Calculations on the neutral In vacancy (site 2 of 2) in monoclinic Ga2In3N8Sc3 (space group C2/m) (48-atom supercell, referenced to the pure elements) with r2SCAN+D3(BJ)-ATM yield a formation energy of 4.56 eV.
With DFT (LDA), we obtain for a neutral S antisite on the Se site (site 1 of 2) in monoclinic SSe2 (space group P2_1) (S-rich limit, 48-atom supercell) (remark: doubtful: it includes the strain energy of another functional's geometry) a formation energy of -0.24 eV.
With DFT-r2SCAN, we obtain for the neutral Hg vacancy in tetragonal CdHg2Ti (space group P4/mmm) (32-atom supercell, referenced to the pure elements) a formation energy of 0.89 eV.
With PET-OMat-S (machine-learned potential), we obtain for the neutral Al vacancy (site 1 of 2) in tetragonal Al4CuTi5 (space group P4/mmm) (40-atom supercell, referenced to the pure elements) a formation energy of 2.67 eV.
Calculations on a neutral W vacancy (site 2 of 2) in TiNbW2N4 (space group Amm2) (24-atom cell, from the pure elements) with WC (remark: doubtful: it includes the strain energy of another functional's geometry) yield a formation energy of 0.87 eV.
With DFT-r2SCAN, we obtain for the neutral O vacancy in trigonal CsGeIO6 (space group P312) (27-atom supercell, referenced to the pure elements) a formation energy of 1.60 eV.
With rVV10, we obtain for the neutral Te vacancy (site 1 of 3) in monoclinic Ga8SSe4Te3 (space group Pm) (32-atom supercell, referenced to the pure elements) a formation energy of 2.06 eV.
Calculations on a neutral Se-on-S antisite in Hf3TaS2Se6 (space group P2/m) (36-atom cell, from the pure elements) with r2SCAN+D3(BJ) yield a formation energy of 0.51 eV.
Calculations on the neutral W vacancy in cubic K3S4W (space group I-43m) (32-atom supercell, referenced to the pure elements) with DFT-PBEsol yield a formation energy of 4.14 eV.
Calculations on the neutral Ru vacancy in orthorhombic Ag2RuZn5 (space group Fmmm) (32-atom supercell, referenced to the pure elements) with DFT-PBEsol yield a formation energy of 0.82 eV.
With r2SCAN+SOC, we obtain for a neutral Al-on-Ca antisite in Ca2Rh3Al (space group R-3m) (24-atom cell, from the pure elements) a formation energy of 0.42 eV.
Calculations on the neutral P vacancy (3-fold site) in monoclinic P4Sr (space group P2_1/c) (P-rich limit, 30-atom supercell) with DFT-PBEsol yield a formation energy of 1.31 eV.
With PET-OMAD-S (machine-learned potential), we obtain for a neutral Ag antisite on the Cu site (site 3 of 3) in monoclinic Ag2Cu3NiSn2 (space group Pm) (32-atom supercell, referenced to the pure elements) a formation energy of 0.06 eV.
Calculations on the neutral Co vacancy in monoclinic CoInS3Ti (space group P2_1/m) (36-atom supercell, referenced to the pure elements) with PET-OMat-S (machine-learned potential) yield a formation energy of 0.73 eV.
Calculations on the neutral Pd vacancy (site 2 of 5) in tetragonal AuBiPd14 (space group P4/mmm) (32-atom supercell, referenced to the pure elements) with DFT-r2SCAN yield a formation energy of 1.40 eV.
With MS-PBEl, we obtain for the neutral P vacancy (site 2 of 4) in rhombohedral Cu4GaP10 (space group R3m) (30-atom supercell, referenced to the pure elements) (remark: doubtful: it includes the strain energy of another functional's geometry) a formation energy of 1.25 eV.
With DFT-r2SCAN, we obtain for a neutral Zr vacancy in Zr2Ta3WC6 (space group P-3m1) (36-atom cell, from the pure elements) a formation energy of 5.76 eV.
Calculations on the neutral S vacancy (next to 4 Zn) in monoclinic CdMg2S6Zn3 (space group Cm) (24-atom supercell, referenced to the pure elements) with DFT-HSE06 yield a formation energy of 4.13 eV.
Calculations on a neutral Nb self-interstitial in orthorhombic Br9Cs5Nb2S4 (space group Immm) (40-atom supercell, referenced to the pure elements) with vdW-DF2 (remark: doubtful: it includes the strain energy of another functional's geometry) yield a formation energy of -0.74 eV.
Calculations on the neutral Sb vacancy (site 4 of 5) in rhombohedral Al6As3In2Sb5 (space group R3m) (48-atom supercell, referenced to the pure elements) with SOGGA (remark: doubtful: it includes the strain energy of another functional's geometry) yield a formation energy of 3.12 eV.
With DFT-HSE06, we obtain for neutral N at an interstitial site in tetragonal As2AuBaPt (space group P4/nmm) (30-atom supercell, referenced to the pure elements) (remark: doubtful: it includes the strain energy of another functional's geometry) a formation energy of 2.59 eV.
With MACE-MPA-0 (machine-learned potential), we obtain for a neutral Na antisite on the Ba site in cubic BaBiHgNa (space group F-43m) (32-atom supercell, referenced to the pure elements) a formation energy of 1.20 eV.
With r2SCAN+SOC, we obtain for the neutral Zn vacancy (site 3 of 3) in tetragonal Ga3La2SnZn4 (space group P-4m2) (30-atom supercell, referenced to the pure elements) (remark: doubtful: it includes the strain energy of another functional's geometry) a formation energy of 0.52 eV.
With DFT (LDA), we obtain for a neutral As antisite on the Al site (next to 2 As and 2 P) in tetragonal Al3As2InP2 (space group P-4m2) (32-atom supercell, referenced to the pure elements) (remark: doubtful: it includes the strain energy of another functional's geometry) a formation energy of 2.42 eV.
With DFT-r2SCAN, we obtain for the neutral S vacancy (site 1 of 5) in monoclinic Pb10S9Se (space group C2/m) (40-atom supercell, referenced to the pure elements) a formation energy of 2.44 eV.
Calculations on the neutral vanadium vacancy in cubic HfV4Zr (space group F-43m) (24-atom supercell, referenced to the pure elements) with r2SCAN+SOC yield a formation energy of 1.93 eV.
With r2SCAN+rVV10, we obtain for a neutral Sb vacancy (site 1 of 4) in In5AsSb4 (space group Cm) (30-atom cell, from the pure elements) (remark: doubtful) a formation energy of 2.43 eV.
With DFT-r2SCAN, we obtain for the neutral Mo vacancy (next to 8 Ge and 2 Si) in monoclinic Ge3Mo2Si (space group Cm) (36-atom supercell, referenced to the pure elements) a formation energy of 2.73 eV.
With r2SCAN+rVV10, we obtain for a neutral Sc vacancy (next to 6 Ga and 1 Ge) in Sc4Ga3Ge (space group Pmm2) (32-atom cell, from the pure elements) a formation energy of 3.40 eV.
Calculations on the neutral Ti vacancy in half-Heusler GePdTi (48-atom supercell, referenced to the pure elements) with MACE-MPA-0 (machine-learned potential) yield a formation energy of 2.05 eV.
Calculations on the neutral Br vacancy (site 2 of 3) in triclinic Br6Li2MnTl (space group P-1) (30-atom supercell, referenced to the pure elements) with DFT-r2SCAN yield a formation energy of 0.86 eV.
Calculations on a neutral Zr antisite on the Cu site in hexagonal CuSb3Zr5 (space group P6_3/mcm) (36-atom supercell, referenced to the pure elements) with DFT-PBEsol yield a formation energy of 2.48 eV.